First-principles data

crystal  symmetry  method  result
Hg3PaS2Cl6  C2/m, monoclinic  r2SCAN+rVV10  nearest neighbours (Hg–S) 2.43 Å; nearest neighbours (Pa–Cl) 2.62 Å
Sc3SeI4Br3  P3m1  r2SCAN+rVV10  nearest neighbours (Sc–Se) 2.61 Å; nearest neighbours (Sc–Br) 2.66 Å; nearest neighbours (Sc–I) 2.88 Å
CaMg2TeO6  R3, rhombohedral  DFT (r2SCAN)  nearest neighbours (Te–O) 1.94 Å; nearest neighbours (Mg–O) 2.00 Å; nearest neighbours (Ca–O) 2.23 Å
YIr3B  Pm-3m, cubic  DFT (r2SCAN)  nearest neighbours (Ir–B) 2.10 Å; nearest neighbours (Y–Ir) 2.97 Å
Sr10CoFe4Mo5O30  P-1, triclinic  r2SCAN+U  nearest neighbours (Mo–O) 1.89 Å; nearest neighbours (Fe–O) 2.04 Å; nearest neighbours (Co–O) 2.06 Å; nearest neighbours (Sr–O) 2.57 Å
La6Ag2In  Immm, orthorhombic  DFT (r2SCAN)  nearest neighbours (Ag–Ag) 2.77 Å; nearest neighbours (La–Ag) 3.08 Å; nearest neighbours (La–In) 3.37 Å
Ag3Au2Ga3  Cmcm  DFT (r2SCAN)  nearest neighbours (Ga–Ga) 2.58 Å; nearest neighbours (Au–Ga) 2.61 Å; nearest neighbours (Ag–Ga) 2.78 Å
YCuSnS3  P21/m, monoclinic  DFT (r2SCAN)  nearest neighbours (Cu–S) 2.33 Å; nearest neighbours (Sn–S) 2.68 Å; nearest neighbours (Y–S) 2.74 Å
Ca9Y3Co4O24  P1, triclinic  r2SCAN+U  nearest neighbours (Co–O) 1.77 Å; nearest neighbours (Y–O) 2.29 Å; nearest neighbours (Ca–O) 2.30 Å
Ni4CuAl2  P21/m, monoclinic  DFT (r2SCAN)  nearest neighbours (Ni–Al) 2.46 Å; nearest neighbours (Ni–Cu) 2.47 Å; nearest neighbours (Ni–Ni) 2.48 Å
MnUO4  Cmmm  r2SCAN+U  nearest neighbours (U–O) 1.95 Å; nearest neighbours (Mn–O) 2.08 Å
TaTcSi  P-62m  DFT (r2SCAN)  nearest neighbours (Tc–Si) 2.41 Å; nearest neighbours (Ta–Si) 2.65 Å